We ran PBE0-D3(BJ)//ωB97X-D3(BJ) on the gas-phase ion-pair formation e⁻ + GaHI2 → GaI2⁺ + H⁻ + e⁻ (remark: not checked against measurements) and found that its thermochemical threshold energy at 0 K is 9.74 eV. When the H-loss channel forming SiHFCl⁻ in DEA to gaseous SiH2FCl is calculated with ωB97M-V//ωB97X-D3(BJ) (remark: not checked against measurements), the thermochemical threshold energy at 0 K is 1.84 eV. When the reaction HCS(g) + e⁻ → CH(g) + S⁻(g) is calculated with B2GP-PLYP-D3(BJ)//ωB97X-D3(BJ) (remark: not checked against measurements), the thermochemical threshold energy at 0 K is 3.98 eV. When the gas-phase ion-pair formation e⁻ + GeH3(NHMe) → GeH3⁻ + NHMe⁺ (rearranged) + e⁻ is calculated with B2GP-PLYP-D3(BJ)//ωB97X-D3(BJ) (remark: not checked against measurements), the thermochemical threshold energy at 0 K is 7.72 eV. When the reaction SiF(NCO)(g) + e⁻ → SiF⁻(g) + NCO(g) is calculated with ωB97M-V//ωB97X-D3(BJ) (remark: not checked against measurements), the thermochemical threshold energy at 0 K is 4.23 eV. We ran ωB97M-V//ωB97X-D3(BJ) on the gas-phase dissociative electron attachment e⁻ + AcOtBu → (CH3)3COC(O)CH2 + H⁻ (parent molecule: tert-butyl acetate) (remark: not checked against measurements) and found that its thermochemical threshold energy at 0 K is 3.42 eV. We ran ωB97M-V//ωB97X-D3(BJ) on the gas-phase dissociative electron attachment e⁻ + SiCl(OMe) → Si(OMe) + Cl⁻ (remark: not checked against measurements) and found that its thermochemical threshold energy at 0 K is 1.17 eV. When ion-pair production in the gas phase (e + IrI(CO)3 → Ir(CO)3⁺ + I⁻ + e) is calculated with B2GP-PLYP-D3(BJ)//ωB97X-D3(BJ) (remark: not checked against measurements), the thermochemical threshold energy at 0 K is 7.93 eV.